With r²SCAN, we obtain for a (100)-oriented surface of YNbO4 (P21) (film 15.3 angstroms in thickness) an electron affinity of 3.93 eV. Calculations on a (110)-oriented surface of zinc-blende CuI (film 10.6 angstroms in thickness) with PBEsol yield an electron affinity of 3.03 eV. Measurements on CuI (F-43m) find an electron affinity of 3 eV. With PBE, we obtain for a (11-20)-oriented surface of TlSbPBr (R3m) (film 6.0 angstroms in thickness) an electron affinity of 3.95 eV. Calculations on the (001) surface of BaSeS3 (P21/m) (20.4 Å film) with PBE0@PBE yield an electron affinity of 3.30 eV. Calculations on a neutral S-on-Se antisite in a sheet of Ge2SSe (32-atom cell) with HSE06 yield an electron affinity of 3.04 eV. With PBE, we obtain for the (010) surface of monoclinic ZrO2 (P21/c) (7.9 Å film) an electron affinity of 1.69 eV. In the lab, ZrO2 (phase not stated) shows an electron affinity of 2.07 eV. With PBE, we obtain for a (110)-oriented surface of ZrSnSe4 (Imma) (film 10.9 angstroms in thickness) an electron affinity of 5.26 eV. Calculations on a (100)-oriented surface of Sc2O3 (C2/m) (film 16.9 angstroms in thickness) with PW91 yield an electron affinity of 2.78 eV.